First-principles data

DD-PBE0 gives an O vacancy holding one H in amorphous In-Sn oxide (In:Sn = 5:1) (sample size 7 (sites that can act as electron traps), Fermi level at EC) (remark: a learned potential made the glass; not checked against measurements) a share of sites whose stable charge is +1 of 100 %.

HSE06 gives an O vacancy holding one H in amorphous In-Sn oxide (In:Sn = 9:1) (sample size 8 (sites that can act as electron traps), Fermi level at EC) (remark: a learned potential made the glass; not checked against measurements) a share of sites whose stable charge is +1 of 100 %.

DD-PBE0 predicts that interstitial H in amorphous In-Sn oxide (In:Sn = 1:1) (12 sampled sites that can trap electrons, Fermi level at the conduction band minimum) (remark: a learned potential made the glass; not checked against measurements) has a share of sites whose stable charge is +1 of 100 %.

DD-PBE0 gives single hydrogen atom at an oxygen vacancy site in amorphous In-Sn-Zn oxide, cation ratio In:Sn:Zn = 1:1:1 (sample size 12 (sites that can act as electron traps), Fermi level at EC) (remark: a learned potential made the glass; not checked against measurements) a share of sites whose stable charge is +1 of 92 % and a share of sites whose stable charge is -1 of 8 %.

DD-PBE0 gives an O vacancy holding one H in amorphous In-Hf oxide (In:Hf = 5:1) (10 sampled sites that can trap electrons, Fermi level at the conduction band minimum) (remark: a learned potential made the glass; not checked against measurements) a share of sites whose stable charge is +1 of 90 % and a share of sites whose stable charge is -1 of 10 %.

DD-PBE0 gives interstitial H in non-crystalline Sn-Zn oxide of metal ratio Sn:Zn = 1:1 (sample size 18 (sites that can act as electron traps), Fermi level at EC) (remark: a learned potential made the glass; not checked against measurements) a share of sites whose stable charge is +1 of 94 % and a share of sites whose stable charge is -1 of 6 %.